Computed values

We ran rVV10 on Mn2Te (space group Cmcm) (remark: not the ground state; doubtful) and found that its volume is 19.9 Å³/atom.
When orthorhombic PbPtO3 (space group No. 63) (fixed BaPtO3 cell) is calculated with r2SCAN, the mean distance to the nearest neighbour is 2.137 Å and the mean distance from the Pb site to its 8 nearest neighbours is 2.680 Å.
We ran HSE06 on tetragonal FeSbO4 (space group No. 109) (remark: doubtful: a missing or small moment may come from starting with too little spin, or none) and found that its net moment is 0.50 μB/atom.
We ran PET-MAD-S 1.6 (machine-learned potential) on tetragonal NaLiRaSnTe4 (space group No. 82) and found that its elastic constant C44 is 9.12 GPa, its Poisson's ratio (Hill average) is 0.314, its longitudinal speed of sound in a polycrystal is 2.640 km/s, its transverse speed of sound in a polycrystal is 1.376 km/s and its elastic Debye temperature is 137.7 K.
When monoclinic C2H2N4O12 (space group No. 14) (-1.2% (010) biaxial strain) is calculated with r2SCAN+D3(BJ), the hole mass (harmonic mean over directions) is 3.544 m_e, the energy relative to the unstrained cell is 0.227 meV/atom and the mean in-plane stress, positive in tension is -0.279 GPa.
When hexagonal NbMo3Co3 (space group No. 187) (uniaxial [11-20] strain of -0.75%) is calculated with EV93, the density of states within about 0.2 eV of the Fermi level is 0.996 states/eV per atom.
We ran LDA on CH3GeNO (space group Pnma) and found that its hole mass (harmonic mean over directions) is 2.862 m_e.
When cubic Hf3N4 (space group I-43d) (+2.4% uniaxial strain along [111]) is calculated with MGGAC, the hole mass (harmonic mean over directions) is 0.550 m_e.